DFT results

With r2SCAN meta-GGA, we obtain for Y2ScAlS6 (#146) an electron effective mass of 1.18 electron masses.

Calculations on WPtS2Se2 (#12) with rVV10 yield a density of states within about 0.2 eV of the Fermi level of 0.487 states/eV per atom, a shear modulus (Hill average) of 25.55 GPa, a Young's modulus (Hill average) of 64.92 GPa and a Poisson's ratio (Hill average) of 0.271.